Task: estimate the r²SCAN result for hexagonal V₄GaC₃ in P6₃/mmc.
Answer: electrical resistivity along the a axis at 300 K 25 micro-ohm cm and electrical resistivity along the c axis at 300 K 95 micro-ohm cm